NO2ScTi in Imma, #74; DFT-r2SCAN (remark: doubtful: the gap is so narrow that the bands may be inverted); effective mass of electrons 0.36 m_0
BaHfO8Sb2 in C2/m, #12, +1.5% biaxial strain in the (001) plane, other dimensions held; DFT-r2SCAN; effective mass of electrons 0.48 m_0
AlCrF6 in R-3, #148; DFT-PBEsol; effective mass of electrons 3.47 m_0
Cd2SSe in Pmc2_1, #26; DFT-PBEsol; effective mass of electrons 0.08 m_0
C10H3Br2Cl2IN2 in P1, #1, at 1 GPa; r²SCAN+D3(BJ) (remark: doubtful); effective mass of electrons 3.69 m_0
Ce2HfO6 in P-3m1; DFT-PBEsol (remark: doubtful: the result may have an error that comes from the set-up or the analysis); effective mass of electrons 4.84 m_0
C10H6S2 in P-1, #2, at 1 GPa; rVV10; effective mass of electrons 1.35 m_0
S3Se5Sn4 in Pm, #6; optB86b-vdW (remark: doubtful); effective mass of electrons 0.51 m_0
BK3P2 in C2/c, #15; DFT-HSE06; effective mass of electrons 0.69 m_0
alpha-SSn; DFT-PBEsol (remark: doubtful: it relaxed to a cell whose proportions differ from the given one's by over 8%); effective mass of electrons 0.15 m_0; vs measured: electron mass 0.45 m_e (orthorhombic, density-of-states)
C11H24Cl6Tl2Te2 in P-1, #2; r²SCAN+D3(BJ); effective mass of electrons 1.89 m_0
Al2LiNaSe4 in I-42m, #121; DFT-PBEsol; effective mass of electrons 0.22 m_0
Be2SSe in I-42d, #122, -1% biaxial strain in the (100) plane; TASK (remark: doubtful); effective mass of electrons 0.34 m_0
AlInO3 in R3c, #161; DFT (LDA); effective mass of electrons 0.29 m_0
Ba4CdO5 in I4/m, #87; SCAN+rVV10; effective mass of electrons 0.42 m_0
BiNaO6Ti2 in Cmm2, #35, on the lattice of NaBiSn2O6; mBJ (remark: doubtful); effective mass of electrons 1.41 m_0